Computed values

Q: What does BEEF-vdW give for Co substituting for Pt in Fe4Pt (space group I4/m) (1 in 5)?
A: The D(E) averaged from about 0.4 eV below to about 0.4 eV above E_F is 0.691 states/eV per atom, the near-E_F spin polarization is -47.35 %, the net magnetic moment of the simulation cell (spin only) is 57.09 μB and the maximum atom-resolved spin moment is 2.700 μB.

Task: estimate the HISS result for a 2D sheet of PtSn2Nb2S10 (space group Cm) (1-layer).
Answer: EA 5.67 eV

Task: estimate the HSE06 hybrid DFT result for the SrNiSi(110) surface (space group P213) (slab thickness = 8.8 Å) (remark: doubtful: it includes the strain energy of another functional's geometry).
Answer: γ_surf 1.04 J/m2

Task: estimate the DFT (PBEsol) result for NaCl-type KI.
Answer: maximum zone-centre vibrational frequency of the computational cell 107.6 cm-1

Q: What does PET-OMAD-S (machine-learned potential) give for HgAlGaTe2Se2 (space group P1)?
A: The v_t (polycrystal) is 1.720 km s⁻¹ and the θ_D^el is 186.5 K.

Q: What does MS-PBEl give for the RbSr2BiO5(100) surface (space group Immm) (slab thickness = 8.5 Å)?
A: The calculated E_gap is 1.68 eV.

Q: What does DFT (PBEsol) give for In5NP3Sb (space group Cm)?
A: The average volume per atom is 24.9 Å3/atom.

Task: estimate the PET-OMat-S (machine-learned potential) result for cobalt replacing aluminum in Pt3Al (space group I4/mcm) (on 1 of 8 sublattice sites).
Answer: ΔE_sub 2.99 eV

Q: What does DFT (PBEsol) give for the Y2Ni2Sn(100) surface (space group P4/mbm) (slab thickness = 7.3 Å)?
A: The workfunction is 3.18 eV.

Q: What does DFT (PBEsol) give for BaRhCu2 (space group R3m)?
A: The formation energy from the elements is -0.06 eV/atom.

Task: estimate the DD-PBE0 result for phosphorus replacing oxygen in La2C2N4O (space group C2/c) (on 1 of 6 sublattice sites).
Answer: calculated largest gap near E_F 2.445 eV, calculated energy of the lowest unoccupied state relative to the highest occupied state 2.445 eV, net magnetic moment of the simulation cell (spin only) 1 μB and maximum atom-resolved spin moment 0.537 μB

Q: What does HSE06 hybrid DFT give for the (101) surface of Rh5Zn (space group P4/mmm) (5.2 Å film)?
A: The calculated E_gap is 0.00 eV.

Task: estimate the DFT-LDA result for iron replacing manganese (next to 1 Ag, 5 Mn and 8 Pd) in Mn4Pd5Ag (space group P4/mmm) (25% Fe-doped) (remark: not the ground state).
Answer: D(E) averaged from about 0.4 eV below to about 0.4 eV above E_F 0.678 states/eV per atom, near-E_F spin polarization -51.25 %, net magnetic moment of the simulation cell (spin only) 16.69 μB and maximum atom-resolved spin moment 3.827 μB

Task: estimate the HSE12 result for Ti6Co2NiPd3 (space group Cmmm).
Answer: calculated E_gap 0.00 eV

Q: What does DFT (PBEsol) give for the (010) surface of AuAsTe (space group Cm) (4.0 Å film)?
A: The avg. NN distance r_NN is 2.485 Å, the film thickness t from the outermost nuclear positions is 2.814 Å and the minimum nearest-neighbour distance is 2.464 Å.

Q: What does HSE12 give for a 2D sheet of Ti2TeSe6 (space group C2/m) (2 layers thick)?
A: The EA is 4.85 eV.

Task: estimate the r2SCAN+SOC result for the HfMoAs(10-10) surface (space group P-62m) (slab thickness = 6.1 Å) (remark: doubtful: it includes the strain energy of another functional's geometry).
Answer: γ_surf 2.10 J/m2

Q: What does r2SCAN+rVV10 give for the (110) surface of TaMnCo2 (space group Fm-3m) (4.2 Å film)?
A: The γ_surf is 3.02 J/m2.

Task: estimate the DFT-LDA result for the (110) surface of TiVAl2 (space group P4/mmm) (7.7 Å film).
Answer: D(E) averaged from about 0.2 eV below to about 0.2 eV above E_F 0.909 states/eV per atom

Task: estimate the r2SCAN+D3(BJ) result for the ordered TiIn0.5Ga0.5(110) surface (space group P4/mmm) (slab thickness = 4.1 Å).
Answer: workfunction 4.24 eV

Task: estimate the r2SCAN meta-GGA result for TiCoSi (space group P-62m).
Answer: D(E) averaged from about 0.4 eV below to about 0.4 eV above E_F 0.631 states/eV per atom

Q: What does HSE06+D3(BJ) give for cadmium replacing vanadium in TiVCl6 (space group C2/m) (on 1 of 4 sublattice sites) (remark: doubtful: it includes the strain energy of another functional's geometry)?
A: The ΔE_sub is 2.16 eV.

Task: estimate the r2SCAN+SOC result for the Ti2TaAl3(010) surface (space group Cmmm) (slab thickness = 11.9 Å).
Answer: D(E) averaged from about 0.2 eV below to about 0.2 eV above E_F 0.678 states/eV per atom

Q: What does PET-MAD-S 1.6 (machine-learned potential) give for Ba3OsRu2Rh3P6 (space group F222)?
A: The compression modulus is 86 GPa.

Task: estimate the DFT (PBEsol) result for TaNb5C3 (space group R3).
Answer: D(E) averaged from about 0.4 eV below to about 0.4 eV above E_F 0.477 states/eV per atom

Task: estimate the DFT (PBEsol) result for Ta2RuCoSi2 (space group R-3m).
Answer: D(E) averaged from about 0.2 eV below to about 0.2 eV above E_F 0.800 states/eV per atom, polycrystalline shear modulus in the Voigt-Reuss-Hill approximation 40.54 GPa, Young's modulus (Voigt–Reuss–Hill average) 113.9 GPa, C11 222.5 GPa, C12 193.3 GPa and C13 171.7 GPa

Task: estimate the r2SCAN meta-GGA result for MnBeSe2 (space group P-4m2).
Answer: compression modulus 66 GPa

Task: estimate the r2SCAN meta-GGA result for In substituting for Ga in Fe6GaSi (space group P4/mmm) (1 in 4) (remark: doubtful: it includes the strain energy of another functional's geometry).
Answer: ΔE_sub 1.35 eV

Q: What does r2SCAN meta-GGA give for NiSn3 (space group P63/m)?
A: The cell length a is 7.105 Å, the lattice constant c is 3.986 Å, the ρ_calc is 7.906 g/cm³, the avg. NN distance r_NN is 2.723 Å and the minimum nearest-neighbour distance is 2.723 Å.

Task: estimate the HSE06 hybrid DFT result for chlorine replacing sulfur in PtPS (space group P213) (on 1 of 16 sublattice sites) (remark: doubtful: it includes the strain energy of another functional's geometry).
Answer: ΔE_sub 1.04 eV

Task: estimate the HSE06 hybrid DFT result for GaAlBAs3 (space group Pm).
Answer: average distance between Ga and its 4 nearest neighbours 2.404 Å

Task: estimate the PBEsol+DMFT result for the (0001) surface of Sr3RhN3 (space group P63/m) (5.3 Å film).
Answer: largest long-lived d-shell local moment in the paramagnetic state 0.093 μB and maximum instantaneous local moment of a d shell 1.234 μB